Simulation summary

| Formula | Space group | Method | Remark | HfSSe–HfSTe mixing energy (P21/m endmembers as reference) [meV/atom] |
|---|---|---|---|---|
| ordered HfSTe$_{0.5}$Se$_{0.5}$ | Pm | MACE-MPA-0 (machine-learned potential) | doubtful: it includes the strain energy of another functional's geometry | -1.265 |